DFT results

4H-silicon carbide, iridium dopant on a silicon site (Ir$_\text{Si}$), 4H polytype, charge 0, spin 1/2, on the hexagonal site of Si, about Cs symmetry, nucleus: Si with 4 C at 1.86 to 1.88 Å, 3.11 Å from the atom with the most spin, mean of 2 alike
functional: hybrid DFT (HSE06)
remark: the isotropic part lacks core polarization
principal ²⁹Si hyperfine value (smallest in size): -20.1 MHz
principal ²⁹Si hyperfine value (middle in size): -21.1 MHz
principal ²⁹Si hyperfine value (largest in size): -25.0 MHz